Calculated properties

Q: What does r2SCAN+rVV10 give for O3 W1 (I4mm, No. 107)?
A: The density is 6.07 g/cm³, the energy above competing phases is 162 meV/atom and the cohesive energy is 6.41 eV/atom.
Experiment gives O3 W1 (P21/c) a density of 7.16 g/cm³ and a cohesive energy of 2439.8 kJ/mol (standard enthalpy of atomisation at 298 K).